{"formula": "3C-silicon carbide", "measured": "bulk modulus = 224 GPa (β (cubic))", "xc": "r²SCAN", "bulk modulus B [GPa]": 227}